Computed values

Calculations on Ga2AlAs3 (C222_1) with DFT (r2SCAN) yield a formation energy per atom of -0.5 eV per atom.
With DFT (PBEsol), we obtain for spinel Ni2GeO4 (+1% biaxial strain in the (001) plane) a lowest zone-center optical phonon frequency (negative if imaginary) of 155.3 cm-1.
With PET-OMAD-S (machine-learned potential), we obtain for Ti2Rh (I4/mmm) (-2.4% biaxial strain in the (001) plane) an E_strain of 11.87 meV atom⁻¹ and a mean in-plane stress σ∥ (positive = tensile) of -5.154 GPa.
With hybrid DFT (HSE06), we obtain for HfTa2NbC4 (Pmmm) (on the lattice of VTa2NbC4) a density of states within about 0.2 eV of the Fermi energy of 0.250 states/eV per atom.
With N12, we obtain for LuKO2 (R-3m) a volume per atom of 18 Å^3/atom.
Calculations on TaB2F8 (C2/m) with r2SCAN+rVV10 yield a volume per atom of 13 Å^3/atom.
With DFT (r2SCAN), we obtain for PtNiGe2Si2 (R-3m) (-1.2% uniaxial strain along [0001]) a lowest zone-center optical phonon frequency (negative if imaginary) of 58.39 cm-1.
Calculations on Ga3P2As (Pmn2_1) with DFT (r2SCAN) yield a bulk modulus B of 83 GPa.